Simulation summary

Formula  Space group  Case  Theory  Remark  Result
Fe3GaB  Pm-3m, cubic  nonmagnetic calculation  GGA-PBE  -  average volume per atom 10.9 A^3/atom
In2TeSe  Cm  Cm order with 41% unlike pairs  DFT-LDA  doubtful: it includes the strain energy of another functional's geometry  relative energy taking the Cm atomic ordering with 48% unlike-species pairs as zero -0.201 meV/atom